Simulation summary

## AgHF2 (P63/mmc)
DFT (PBEsol) results
remark: doubtful
hole effective mass (harmonic mean over directions): 5.333 m_e

## NaRb2P (P63/mmc)
DFT (r2SCAN) results
hole effective mass (harmonic mean over directions): 1.159 m_e
modulus of rigidity (Hill average): 10.15 GPa
polycrystalline Young's modulus (Hill): 25.27 GPa
elastic stiffness c11: 34.09 GPa
elastic stiffness c12: 11.44 GPa

## AlSc3In2N6 (Pm)
LMBJ results
hole effective mass (harmonic mean over directions): 0.506 m_e

## AlYZnSeTe3 (P1)
DFT (PBEsol) results
remark: doubtful
hole effective mass (harmonic mean over directions): 0.910 m_e

## Cs2LiNF6 (Fm-3m), at 9 GPa
WC results
remark: doubtful
hole effective mass (harmonic mean over directions): 1.596 m_e

## SnZn2GeN4 (Pmn21)
WC results
hole effective mass (harmonic mean over directions): 0.329 m_e

## NaAgI6 (P-1)
MS-PBEl results
remark: doubtful
hole effective mass (harmonic mean over directions): 1.015 m_e

## Pb5Se4Te (I4/m)
r²SCAN+rVV10 results
hole effective mass (harmonic mean over directions): 0.128 m_e

## C4H8N10O8 (P-1), at a pressure of 6 GPa
TASK results
remark: doubtful
hole effective mass (harmonic mean over directions): 3.283 m_e

## AgH4WNSe4 (I-4)
rev-vdW-DF2 results
hole effective mass (harmonic mean over directions): 0.990 m_e
median ħω of optical transitions: 3.402 eV

## HgCu2SiS2TeSe (P1)
DFT (r2SCAN) results
hole effective mass (harmonic mean over directions): 0.234 m_e

## MoWTe4 (Amm2)
r²SCAN+rVV10 results
remark: doubtful
hole effective mass (harmonic mean over directions): 1.450 m_e